Calculated properties

- BiIn2O2F5 (Cmc21): r²SCAN+rVV10 heat of formation -2.43 eV per atom
- PaZrC2 (R-3m): DFT-r2SCAN heat of formation -0.77 eV per atom